Crystal	Space group	System	Functional	Remark	Result	experiment
ReTe₂	-	(001)-oriented slab, around 13 angstroms thick, outermost tellurium swapped out for selenium	r2SCAN+rVV10	-	electronic DOS in a window of about ±0.2 eV centered on the Fermi energy 0.645 states/eV per atom	-
Sc2SbS	R-3m	(11-20) surface, 9.5 Å film	DFT-r2SCAN	-	surface energy 0.95 J/m^2	-
tetragonal MoNb₃Ru₂	P4/mmm	neutral niobium-on-ruthenium antisite, cell size N_atoms = 24	rMS-RPBEl	-	electronic DOS in a window of about ±0.4 eV centered on the Fermi energy 0.614 states/eV per atom	-
IrGe4	P3121	Mg substituting for Ge (site 2 of 3), 1 in 24	DFT-PBEsol	-	electronic DOS in a window of about ±0.4 eV centered on the Fermi energy 0.294 states/eV per atom	-
HfCuSiAs	P4/nmm	-	PET-OMat-S (machine-learned potential)	-	average volume per atom 16.1 A^3/atom	-
orthorhombic KO₃Ta	Cmmm	neutral tantalum vacancy defect, cell size N_atoms = 40	TASK	-	theoretical largest spacing between adjacent energy levels near the Fermi level 2.529 eV; theoretical gap between the highest occupied and lowest unoccupied levels 1.630 eV	undoped KO3Ta (perovskite, Pm-3m): band gap = 3.5 eV
tetragonal BaLaNiO₆Ru	I4̄	chromium replacing ruthenium, 1-in-4 replacement	DFT-HSE06	-	theoretical gap between the highest occupied and lowest unoccupied levels 1.877 eV; total spin magnetic moment of the cell 18 Bohr magnetons; highest spin moment of any atom 1.841 Bohr magnetons	-
hexagonal TaTe₂	P6̄m2	-	OFR2	-	electronic DOS in a window of about ±0.4 eV centered on the Fermi energy 0.721 states/eV per atom	-
hexagonal AgAuNa₂Te₂ (112̄0) surface	P6̄m2	4.7 Å thin film	DFT-HSE06	-	theoretical energy gap 2.02 eV	-
Mn4Fe4PdPtNi2	Cm	-	DFT-r2SCAN	doubtful: it includes the strain energy of another functional's geometry	E_form 0.13 eV atom⁻¹	-
monoclinic Gd₂GeO₅	P2₁/c	scandium replacing germanium, 1-in-4 replacement	DFT-PBEsol	-	a-axis lattice constant 9.316 angstrom; b lattice parameter 7.085 angstrom; lattice parameter c 6.781 angstrom; ⟨dNN⟩ (dopant site, 4-fold coordination) 1.971 angstrom; per-atom volume change ΔV/V0 3.584 %	-
tetragonal IrNi₉Pt₂	P4/mmm	cobalt replacing iridium, 1-in-4 replacement	DFT-PBEsol	-	a-axis lattice constant 3.585 angstrom; lattice parameter c 10.74 angstrom; ⟨dNN⟩ (dopant site, 12-fold coordination) 2.483 angstrom; per-atom volume change ΔV/V0 -0.542 %	-
HgTl	-	(110)-oriented slab, ~11 Å thick	DFT-r2SCAN	doubtful	electronic DOS in a window of about ±0.2 eV centered on the Fermi energy 0.465 states/eV per atom	-
monoclinic Al₅Ni₂	C2/c	-	DFT-PBEsol	without LO-TO splitting	highest Γ-point phonon frequency 427 cm⁻¹	-
Y2Pt6Si	R-3m	(0001) surface, 11.5 Å film	DFT-r2SCAN	-	surface energy 1.01 J/m^2	-
hexagonal AlCu₃La₂	P6₃/mmc	neutral lanthanum-on-aluminum antisite, supercell size: 36 atoms, reference: pure elements	MACE-MPA-0 (machine-learned potential)	-	E_form 2.29 eV	-
Ti3FeIr2	P4/mmm	(110) surface, 10.3 Å film	r2SCAN+rVV10	-	work function Φ 4.57 eV	-
orthorhombic MoO₃Y (100) surface	Pnma	8.8 Å thin film	DFT-HSE06	not the ground state	theoretical energy gap 1.27 eV	-
monoclinic O₄Sn₃	P2₁/c	silver replacing tin (3-fold site), 1-in-12 replacement	r2SCAN+rVV10	-	substitution energy 3.54 eV	-
rhombohedral BGa₄P₄Sb (112̄0) surface	R3m	3.8 Å thin film	DFT-PBEsol	-	surface energy 0.42 J/m^2	-
Sc4BiTe2S	Pmmm	-	DFT-r2SCAN	-	electronic DOS in a window of about ±0.4 eV centered on the Fermi energy 0.597 states/eV per atom	-
tetragonal Al₅Nb₃	P4/mmm	gallium replacing aluminum (next to 6 Al and 6 Nb), 1-in-20 replacement	r2SCAN+SOC	-	substitution energy 0.15 eV	-
rhombohedral Ni₃Se₂	-	-	DFT-HSE06	-	theoretical energy gap 0.00 eV	-
orthorhombic CdMgSSe (100) surface	Pmn2₁	8.3 Å thin film	MGGAC	-	theoretical energy gap 3.33 eV	-